First-principles data

crystal	symmetry	system	method	remark	result
gaseous InClI⁺	-	singlet, cation of: chloroiodoindium	ωB97X-D3(BJ)	-	r(In-Cl) 2.207 Å; r(In-I) 2.494 Å; Cl–In–I valence angle 180 degrees
gas-phase reaction InCl3(AsH3) → InCl3 + AsH3	-	-	ωB97M-V//PBE0-D3(BJ)	this method missed its lab check	ΔH_diss(298 K) of the bond 54.1 kJ mol⁻¹; reaction free energy at 298 K and 1 bar 15 kJ mol⁻¹; reaction free energy at 500 K and 1 bar -14 kJ mol⁻¹; reaction free energy at 700 K and 1 bar -43 kJ mol⁻¹
decomposition of chemisorbed or physisorbed CH3CHCH2 to surface-bound CH2CHCH2 and H on Al/Ni-terminated NiAl(110)	-	-	rev-vdW-DF2	this method missed its lab check	activation energy from the adsorbed reactant 1.05 eV; TS energy vs. gas-phase reactant 0.63 eV
hydroxylated monoclinic HfO2(-111) surface (2.3 terminal OH/nm², 2.3 bridging OH/nm²)	-	surface Hf atom (bonded to 6 O, and to N of the adsorbate; 1.8 Å below the adsorbate-free surface's top heavy atom; one of 2 alike) beside reacted Hf(NMe2)4 (split into C6H18HfN3 (on Hf and O) and C2H7N (with H from the slab, with no bond to the surface)), 0.76 nm⁻² coverage	HSE06 ΔSCF on r²SCAN+rVV10 geometries	its lab check passed, but had no case like this; its calibration, in a metal, may not carry over; other products may be lower; less sure for a transition metal in a compound	hafnium 4f7/2 ionisation energy referred to the adsorbate-free surface's vacuum level after calibration against a single measured line 21.30 eV
the gas-phase dissociative electron attachment e⁻ + MeSH → CH2SH + H⁻	-	parent molecule: methanethiol	r²SCAN-D4//ωB97X-D3(BJ)	not checked against measurements	E_th (thermochemical, 0 K) 3.12 eV
bare Mo(110)	-	reaction C6H17N2Si* + H2O → SiMe2(NMe2)2 + OH* at a full inhibitor layer of bis(dimethylamino)dimethylsilane (bound by SiMe2(NMe2)2 → SiC6H17N2* + ½ H2; 2.0 per nm²), 1.54 nm² cell, gas at 10 Pa	transition-state theory on rev-vdW-DF2//r²SCAN+rVV10	r2SCAN+rVV10 missed its lab check on layers' densities and losses	base-10 logarithm of the reactive sticking coefficient, 250 °C -7.2
C11b WSi2(110)/C11b WSi2(110) contact with 7 atomic layers of Ta-terminated B1 TaN(111) inserted at the interface	-	bottom-up layer order, 3:7:3 surface meshes in the common cell, largest strain 3.4%, in-plane misorientation of close-packed rows 19° between layers 1 and 2 and 19° between layers 2 and 3	RPBE	the same calculation in r2SCAN missed its lab check; an idealized interface; a lower structure may exist	adhesion work between TaN and the top WSi2 4.29 J/m2
Si(111), with one H on each top Si atom	-	etch step (*Si)2SiCl2 → the surface without it + SiCl2(g) (SiCl2 leaving; once the site has reacted with 1 HCl), 1.15 nm² cell	r²SCAN+rVV10	the saddle may be that of another motion	zero-point correction to the activation barrier -0.09 eV
H interstitial near SiO2 on polar-face 4H-SiC	-	7.0 Å into the 4H-SiC from interface 2, the C face, (000-1), of 4H-SiC against SiO2, bonded to 1 C + 1 Si at charge +1, bonded to 4 Si at charge -1	hybrid DFT (HSE06)	one site in one model	total spin magnetic moment (q = 0) 1 μ_B; intrinsic atomic orbital (IAO) partial charge of H in charge state 0 -0.01 e; largest local magnetic moment by Hirshfeld analysis, on H, charge state 0 0.23 μ_B
missing O atom with N added, near the boundary of amorphous Al2O3 on amorphous InGaZn4O7	-	z = 0.2 Å into amorphous InGaZn4O7, with z = 0 at interface 2	hybrid DFT (HSE06)	one site in one model; a lower structure may be missing; not checked against measurements	energy required to remove the N atom to a free neutral atom at fixed defect charge +2 2.78 eV
a free-standing (110) film of 10 cation layers cut from zinc blende (F-43m) AlN	-	indexed on a 4.4 × 4.4 × 4.4 Å cell, bare	r²SCAN+rVV10	not checked against measurements	eff. coordination no., cation layer 1 from the surface, avg. of both faces 3.0; eff. coordination no., cation layer 2 from the surface, avg. of both faces 4.0; eff. coordination no., cation layer 3 from the surface, avg. of both faces 4.0; eff. coordination no., cation layer 4 from the surface, avg. of both faces 4.0; eff. coordination no., cation layer 5 from the surface, avg. of both faces 4.0
otherwise hydrogen-covered (0001) face of 4H-SiC with bilayer steps	-	reaction Br* + H* → HBr(g) (recombinative desorption) at two neighbouring atoms of a step's edge (C-Br and C-H), 2.62 nm² simulation cell	r²SCAN+rVV10	-	ΔZPE of reaction (to separated products) -0.18 eV
monoclinic Ga2O3	-	substitutional As on the O site (AsO), charge +2, spin 1/2, on the O site with 3 Ga at a mean 1.91 Å, about C1 symmetry, nucleus: Ga with 3 O at 1.80 to 1.84 Å and 1 As at 2.31 Å, 2.31 Å from the atom with the most spin	DD-PBE0 on HSE06 geometries	this charge is never the stable one	C_Q(⁶⁹Ga) 22.6 MHz; site spin magnetisation (Voronoi-cell integration) 0.005 electrons
amorphous In-Ga oxide (In:Ga = 1:5)	-	H atom (neighbours Ga at 1.53 Å (which has 4 O); nearest O at 2.53 and 2.62 Å; H at 2.09 Å) at an O vacancy holding two H (charge 0; as two H on metals; the missing O was bonded to 3 Ga; nearest metals Ga at 2.0 Å, Ga at 2.0 Å, Ga at 2.5 Å, Ga at 3.2 Å and Ga at 3.6 Å)	HSE06 on r²SCAN geometries	such values missed their lab check, which had only other elements; a learned potential made the glass	C_Q(²H) 0.088 MHz; electric field gradient asymmetry parameter 0.09
gas-phase dissociative electron attachment e⁻ + cyclopentanone → C5H7O⁻ (SMILES O=C1[CH]CCC1) + H	-	-	B2GP-PLYP-D3(BJ)//ωB97X-D3(BJ)	not checked against measurements	E_th (thermochemical, 0 K) 2.26 eV
AlAs	F-43m	antiphase boundary on (110), after sliding sideways from the ideal structure, with 10×10²⁰ free electrons per cm³	DFT (r2SCAN)	not checked against measurements	fault energy per unit area 947 mJ/m²
oxidation of a model Si(100) site by HO2⁻ in water (Si-Si bond of Si(OH)F-Si, edge of a Si10 cage with H caps)	-	with 3 extra water molecules treated explicitly, 1 mol L⁻¹ etchant, oxidation via a multistep mechanism	ωB97M-V/SMD//B3LYP-D4	this method missed its lab check	reactant-complex free energy at 25 °C, referenced to the free reactants -22.5 kJ mol⁻¹; free energy of the adduct intermediate relative to the isolated reactants at 25 °C -32.2 kJ mol⁻¹; ΔG(TS2) vs. separated reactants (Si–O formation, Si–Si and O–O scission, H transfer, 25 °C) -9.6 kJ mol⁻¹; relative Gibbs energy of the post-reaction complex (25 °C, separated reactants as zero) -541.6 kJ mol⁻¹
AlMe3 adsorbed on amorphous SiO2 with 4.1 F per nm²	-	not dissociated, surface concentration 0.69E14 cm-2	r²SCAN+rVV10	one small patch, and a learned potential made the glass; the surface is metastable, as it has a lower form; at best metastable, as a reacted form is lower in r2SCAN+rVV10	substrate deformation energy E_def,sub 0.04 eV; E(adsorbate in adsorbed geometry) − E(relaxed free adsorbate) 0.06 eV; ΔE_int of the deformed adsorbate and slab -0.69 eV; non-local van der Waals contribution to the adsorption energy -0.33 eV
a-InGaZnO (In:Ga:Zn = 5:1:6)	-	Zn atom (bonded to 5 O; 3.77 Å from the defect) at an O vacancy holding one H (charge -1; as H on metal; the missing O was bonded to 1 In, 1 Ga and 2 Zn; nearest metals Zn at 2.0 Å, In at 2.1 Å, Zn at 2.3 Å, Ga at 2.4 Å and Zn at 2.9 Å)	DFT (r2SCAN)	not checked against measurements; a learned potential made the glass; it may ionize in a larger cell; metals trap two of the electrons, and in HSE06 such forms are almost never as stable as charge +1; without the cell's charged background, about 0.2 eV higher per unit of positive charge; with the core hole its sign may differ	initial-state Zn 1s binding energy relative to the average for zinc in the defect-free film 0.25 eV; initial-state Zn 1s core-level binding energy shift relative to the same atom in the defect-free structure 0.14 eV
reaction RhOBr(g) + e⁻ → RhBr⁻(g) + O(g)	-	-	PBE0-D3(BJ)//ωB97X-D3(BJ)	not checked against measurements	E_th (thermochemical, 0 K) 2.14 eV
Al3Cu2	P-3m1, trigonal	interstitial O atom (O_i)	DFT (r2SCAN)	not checked against measurements	ΔE_f relative to the most stable O site (Cu-rich limit set by E_f = 0 for a native defect) 0.85 eV; ΔE_f relative to the most stable O site (Al-rich limit set by E_f = 0 for a native defect) 1.32 eV; relative formation energy of O (most stable site = 0) at chemical potentials midway between the two limits 1.09 eV
gas-phase ion-pair formation e⁻ + AsMe2(NCO) → AsMe(NCO)⁺ + CH3⁻ + e⁻	-	-	ωB97M-V//ωB97X-D3(BJ)	not checked against measurements	E_th (thermochemical, 0 K) 10.56 eV
a single Au adatom on Cu(100)	-	-	transition-state theory on r²SCAN+rVV10	this method missed its lab check on barriers	hopping rate per path in the easiest direction at 25 °C 140 s⁻¹; hopping rate per path in the easiest direction at 100 °C 15000 s⁻¹; hopping rate per path in the easiest direction at 250 °C 3.2e+06 s⁻¹; hopping rate per path in the easiest direction at 400 °C 6.3e+07 s⁻¹
NiHCl⁺(g) dissociating from its rearranged geometry to NiCl(g) and H⁺(g)	-	-	ωB97M-V//ωB97X-D3(BJ)	not checked against measurements; an electronic state is unsure	D(0 K) 7.66 eV
a-In-Zn-O (cation ratio In:Zn = 1:3)	-	O atom (bonded to 1 In and 3 Zn at 1.94 to 2.40 Å), defect-free, melt-quenched sample 1	LAK on r²SCAN geometries	such values missed their lab check; a learned potential made the glass	nuclear quadrupole coupling constant C_Q of ¹⁷O 4.83 MHz
the gas-phase ion-pair formation e⁻ + LaOF → LaO⁺ + F⁻ + e⁻	-	-	CCSD(T)//ωB97X-D3(BJ)	not checked against measurements	E_th (thermochemical, 0 K) 7.93 eV
zinc blende Al0.67Sc0.33N with Ga on 16.7% of the cation sites	-	stress-free, one quasi-random Al24Sc16Ga8N48 cell	r²SCAN+rVV10	-	a-axis length 4.551 Å
initially bare TiN(100) with 2.8 N per nm² removed and 2 O put in place of each	-	removal of one surface atom as TiO(g), in-plane supercell area: 0.71 nm2	rev-vdW-DF2//r²SCAN+rVV10	not checked against measurements; a rebuilt layer, which a real surface needn't reach; an upper bound	lowest removal energy found among the sites, with any ligands supplied by the surface 6.25 eV
clean TaC(100)	-	surface Ta atom (bonded to 6 C; 2.3 Å below the surface's top heavy atom; one of 13 alike)	r²SCAN+rVV10	-	d_min(Ta–C) 2.17 Å; max. Ta-C bond distance 2.32 Å
a-In-Zn-O (cation ratio In:Zn = 2:1)	-	O atom (bonded to 2 In and 2 Zn; 2.83 Å from the defect) at an O vacancy holding one H (charge -1; as H on metal; the missing O was bonded to 3 In and 1 Zn; nearest metals Zn at 1.8 Å, In at 1.8 Å, In at 2.2 Å, Zn at 2.9 Å and In at 3.2 Å)	DFT (r2SCAN)	such values missed their lab check; a learned potential made the glass; it may ionize in a larger cell; metals trap two of the electrons, and in HSE06 such forms are almost never as stable as charge +1	nuclear quadrupole coupling constant C_Q of ¹⁷O -3.23 MHz; electric field gradient asymmetry parameter 0.13
GaP	-	substitutional Cl on the P site (ClP), ground-state configuration in each charge state	hybrid DFT (HSE06)	not checked against measurements	elastic dipole P at charge +2, Fermi level at the valence band maximum, with P_ij = P δ_ij (positive for expansion of the host) 7.2 eV
the reaction CuI* → Cu* + I* on Al-terminated θ-CuAl2(001)	-	-	r²SCAN+rVV10//rev-vdW-DF2	the same calculation in rev-vdW-DF2 missed its lab check; the saddle has no imaginary mode on a rigid slab; the surface itself rearranges	activation energy from the adsorbed reactant 0.12 eV; TS energy vs. gas-phase reactant -3.39 eV